Mo(110) (clean surface), C atom (in C8H10O2Ru; bonded to 3 C and Ru; one of 2 alike) of reacted tricarbonyl(2,3-dimethylbutadiene)ruthenium (split into C8H10O2Ru (on Mo) and CO (on Mo)), adsorbed at a surface density of 0.89 × 10¹⁴ per cm² by r2SCAN+rVV10 (remark: other products may be lower) → smallest bond length d(C–C) 1.42 Å, longest C-C bond distance 1.50 Å, d_C-Ru 2.20 Å, perpendicular height above the outermost heavy atom of the adsorbate-free substrate 4.3 Å
Ir(111), with a quarter layer of O in fcc hollows (2×2), C atom (bonded to 3 C and Ru; one of 2 alike) of intact adsorbed Ru(EtCp)2, coverage 0.98 per nm² by r2SCAN+rVV10 (remark: partly dissociated, with a bond stretched by over 18%) → smallest bond length d(C–C) 1.43 Å, longest C-C bond distance 1.49 Å, d_C-Ru 2.21 Å, perpendicular height above the outermost heavy atom of the adsorbate-free substrate 3.1 Å
β-Si3N4(0001) (6.0 NH2/nm², 6.0 NH/nm²), C atom (in C13H17HfO; bonded to 3 C and Hf; one of 2 alike) of the adsorbed product of the step N-H* + Hf(MeCp)2Me(OMe) → N-Hf(MeCp)2(OMe)* + CH4, adsorbed at a surface density of 0.67 × 10¹⁴ per cm² by r2SCAN+rVV10 (remark: the product may have lower forms) → smallest bond length d(C–C) 1.41 Å, longest C-C bond distance 1.49 Å, d_C-Hf 2.63 Å, perpendicular height above the outermost heavy atom of the adsorbate-free substrate 3.5 Å